Simulation summary

Within LC-ωPBE-D3(BJ)/SMD//B3LYP-D4 with no outer waters and a literature proton hydration energy, the reaction [Ca(H2PO4)(H2O)7]⁺(aq) ⇌ [Ca(HPO4)(H2O)7](aq) + H⁺(aq) (ligand, in any protonation state: phosphate) (remark: the same calculation in ωB97M-V/SMD missed its lab check; the method's mean absolute error on like measurements is 4.1 log units) is found to have a pKa (25 °C) of 7.5. the reaction 3 MoH2Cp2(g) + 4/3 SiH3Cl(g) → Mo3Si(s) + 1/3 SiCl4(g) + 6 CpH(g) + 2 H2(g) was studied in ωB97M-V with measured sublimation enthalpies and rev-vdW-DF2's formation energy of the solid (remark: this method missed its lab check), where its ΔH(298 K) of reaction equals -2.61 eV. La-doped polar orthorhombic Hf0.5Zr0.5O2 (Pca2₁) with La on 6.25% of cation sites and charge-compensating vacancies on 1.56% of O sites ((111) film at +3% biaxial strain, one quasi-random Hf15Zr15La2O63 cell, uniform polarization reversal with oxygen crossing the cation planes, through Pbcm) was studied in LDA (remark: not checked against measurements), where its barrier height for polarization switching equals 152.9 meV per formula unit, its E_reversed − E_initial (dopants fixed in place) equals -5.2 meV per formula unit and its spontaneous polarization P_s (half the switched charge along c) equals 72.7 μC/cm². wurtzite GaN doped with 33.3% Y on the cation sites ((0001) film at +2% biaxial strain, one quasi-random Ga32Y16N48 cell, single domain) was studied in PBEsol (remark: not checked against measurements), where its e33 equals 2.24 C m⁻², its e31 equals -0.55 C m⁻², its e15 equals -0.22 C m⁻² and its e31,f equals -1.79 C m⁻². Within rev-vdW-DF2 on r²SCAN+rVV10 geometries, the reaction Si-O + HCl → Si-Cl + H-O of one molecule with one Si-O bond in organosilicate glass (SiCOH) with one methyl group to three Si (modelled as Si30C10O55H30) (mean over 3 typical bonds) (remark: barely checked against measurements; the glass is a bond-switching model; probably about 0.2 eV too low, to judge by coupled cluster on molecules; at some sites a higher saddle may lie on the way) is found to have a saddle-point energy (isolated molecule + pristine glass taken as zero) of 1.42 eV and a ΔE‡ relative to the molecule's lowest minimum beside the bond of 1.46 eV. H2O adsorbed on Ge(111), with one Cl on each top Ge atom (coverage 0.80 per nm², intact) was studied in ωB97M-V//r²SCAN+rVV10 (remark: not checked against measurements), where its adsorbate binding energy E_b (more negative = stronger binding) equals -0.12 eV. Si–O bond cleavage in Si(OSiH3)3-OH (a cluster model of SiO2) by aqueous NH2OH attacking through its O atom (3 further explicit waters, etchant at 1 mol/L, associative path) was studied in ωB97M-V/SMD//B3LYP-D4 (remark: this method missed its lab check; in ωB97M-V/SMD it lies below a neighboring minimum, so is no barrier from that side), where its ΔG of TS2 vs. separated reactants (H transfer, 25 °C) equals 71.3 kJ mol⁻¹. the reaction Ti(NH2)CpCl2* → TiCp(NH)Cl2* + H* on N/Ti-terminated TiN(100) was studied in r²SCAN+rVV10//rev-vdW-DF2 (remark: the same calculation in rev-vdW-DF2 missed its lab check; further bonds break past the saddle), where its intrinsic activation energy of the surface step, from the adsorbed reactant equals 1.23 eV. An S atom (in CH3O3S; bonded to 3 O and C) of reacted MeSO3H (split into CH3O3S (on Ru) and H (on O)) on Ru(0001), with a quarter layer of O in hcp hollows (2×2) (coverage 0.99 per nm²) was studied in r²SCAN on r²SCAN+rVV10 geometries (remark: other products may be lower), where its ground-state Bader charge of S equals 3.15 e, its q_Bader(S) with the core hole (hole charge included) equals 2.25 e and its Bader electrons gained by the adsorbate upon core-hole creation (overestimates the charge transfer) equals 0.44. interfacial C in the coincidence cell of Cu(111) on Ta-terminated trigonal Ta2N(0001) (one solute atom per 0.72 nm², matched at 13:9 surface cells, rotated by 13.9°, Ta2N strained by -1.2% and -1.2%) was studied in RPBE (remark: not checked against measurements; an idealized interface, with no sites tried inside the Ta2N), where its minimum segregation energy over all sites, relative to an interstitial site in bulk Cu (negative if bound) equals -1.94 eV. Within HSE06, Mg/Si co-substituted wurtzite Al0.67Sc0.33N with cation-site fractions of 4.17% Mg and 4.17% Si (stress-free, one quasi-random Al28Sc16Si2Mg2N48 cell, single domain) (remark: not checked against measurements) is found to have an e33 of 2.46 C m⁻², an e31 of -0.70 C m⁻², an e15 of -0.25 C m⁻² and an e31,f of -2.28 C m⁻². The recoil ejection of GeH2 from the surface of Si0.5Ge0.5(100)-(2×1), with one H on each dimer atom, then modified (added HCl: 0.8 per nm²) (kick along the outward normal to the group GeH2 as a whole, which has 1 Ge-Si and 1 Ge-Ge bonds to the surface and whose Ge lies 1.76 Å below the highest atom, 1.22 nm² cell at 0 K) was studied in r2SCAN (remark: on a coarse k-mesh that may miss the band edges), where its calculated band-gap energy of the slab before the impulse is applied equals 1.75 eV. the reaction N2* → 2 N* on Si-terminated MnP-type RhSi(011) (axes b < a < c) was studied in r²SCAN+rVV10//rev-vdW-DF2 (remark: not checked against measurements), where its ΔE of reaction with adsorbates at infinite separation equals 1.59 eV. Within PBE0-D3(BJ)//ωB97X-D3(BJ), the gas-phase dissociation PH2(OiPr) → PH2 + OiPr (remark: not checked against measurements) is found to have a BDE at 0 K of 3.22 eV. The reaction Si-O + NH3 → Si-NH2 + H-O of one molecule with one Si-O bond in low-k organosilicate glass (SiCOH) with a 2:3 CH3:Si ratio (Si27C18O45H54 supercell) (mean over 3 typical bonds) was studied in PBE0-D3(BJ) on r²SCAN+rVV10 geometries (remark: barely checked against measurements; the glass is a bond-switching model; probably about 0.2 eV too low, to judge by coupled cluster on molecules), where its saddle-point energy (isolated molecule + pristine glass taken as zero) equals 1.71 eV and its ΔE‡ relative to the molecule's lowest minimum beside the bond equals 1.94 eV. The reaction [C4H9S]* + Hf(NMe2)4 → NMe2* + [C4H9S]Hf(NMe2)3 (Hf(NMe2)4 = tetrakis(dimethylamido)hafnium) at a full inhibitor layer of butanethiol (bound by BuSH → C4H9S* + H*; 0.7 per nm²) on dried non-crystalline SiO2 featuring exposed, strained Si sites and free OH groups at an areal density of 1.4 nm⁻² (1.45 nm² cell) was studied in rev-vdW-DF2//r²SCAN+rVV10 (remark: not checked against measurements; one patch of a glass that a learned potential made; the slab has a lower form), where its reaction energy from the separated reactants to the adsorbed products equals -0.86 eV.